Simulation summary

Mo(110) (clean) vs. a-SiO2 (4.1 OH nm⁻²), initial uptake of MoO2Br2 after the inhibitor aniline (100 Pa; a full layer wherever it stays), precursor at 10 Pa / transition-state theory on optB88-vdW//r²SCAN+rVV10 (no better than guessing on published processes) (remark: r2SCAN+rVV10 missed its lab check on sticking probabilities; first steps on ideal surfaces, not a film's selectivity; one patch of a glass that a learned potential made; the limits are for a further step that takes 1 s or no time; the slab has a lower form; this approach missed its lab check on selectivity) / lower limit of log10 of the uptake rate on Mo(110) over that on SiO2 (250 °C): -7.6 / lower limit of log10 of the uptake rate on Mo(110) over that on SiO2 (400 °C): -5.9 / lower limit of log10 of the uptake rate on Mo(110) over that on SiO2 (550 °C): -4.8 / upper limit of log10 of the uptake rate on Mo(110) over that on SiO2 (250 °C): -4.7 / upper limit of log10 of the uptake rate on Mo(110) over that on SiO2 (400 °C): -3.7 / upper limit of log10 of the uptake rate on Mo(110) over that on SiO2 (550 °C): -3.0